A (110)-oriented surface of WIr2Ga [P4/mmm] (10.0-Å-thick slab) was studied in DFT-r2SCAN, where its E_vac − EF equals 4.78 eV.
A (100)-oriented surface of vanadium monophosphide [I4_1md] (14.1-Å-thick slab) was studied in DFT-r2SCAN, where its E_vac − EF equals 4.78 eV.
Within DFT-PBEsol, the (010) surface of Ag5In2Sn2 [P-1] (10.1 Å film) is found to have an E_vac − EF of 4.12 eV.
Within DFT-HSE06, the (010) surface of Y6PtZn5 [Cmmm] (14.9 Å film) is found to have an E_vac − EF of 3.56 eV.
A (100)-oriented surface of UCuBi2 [P4/nmm] (6.8-Å-thick slab) was studied in DFT-PBEsol (remark: not the ground state), where its E_vac − EF equals 3.87 eV.
Within optB88-vdW, a (100)-oriented surface of ScRhPtIn [I-4m2] (8.5-Å-thick slab) is found to have an E_vac − EF of 4.21 eV.
A (001)-oriented surface of RhCo4 [I4/mmm] (8.7-Å-thick slab) was studied in DFT-PBEsol, where its E_vac − EF equals 4.60 eV.
A (100)-oriented surface of Pd2PtSn2 [Cmc2_1] (4.3-Å-thick slab) was studied in DFT (LDA), where its E_vac − EF equals 4.71 eV.
A (110)-oriented surface of AuCu4 [I4/mmm] (7.7-Å-thick slab) was studied in DFT (LDA), where its E_vac − EF equals 5.17 eV.
Within optB88-vdW, a (100)-oriented surface of NbWMo2 [Immm] (9.5-Å-thick slab) is found to have an E_vac − EF of 4.04 eV.
Within vdW-DF3-opt1, a (11-20)-oriented surface of La3N2S [P-3m1] (7.6-Å-thick slab) is found to have an E_vac − EF of 2.79 eV.
The (11-20) surface of Hf2S3 [R-3] (6.1 Å film) was studied in DFT-PBEsol, where its E_vac − EF equals 4.64 eV.
The (110) surface of Mg2Hf2Ti [I4/mmm] (8.5 Å film) was studied in DFT-PBEsol, where its E_vac − EF equals 3.78 eV.
A (10-11)-oriented surface of Nb6Mn7 [R-3m] (4.1-Å-thick slab) was studied in DFT-r2SCAN, where its E_vac − EF equals 3.71 eV.
Within DFT-PBEsol, a (10-11)-oriented surface of La4ZnAl2 [R-3m] (4.5-Å-thick slab) is found to have an E_vac − EF of 2.67 eV.
Within DFT-r2SCAN, a (110)-oriented surface of ScAgCuIn [F-43m] (9.2-Å-thick slab) is found to have an E_vac − EF of 4.14 eV.